1. tetragonal Hf₂ZnIn (P4/mmm, no. 123): SCAN theoretical band gap 0.00 eV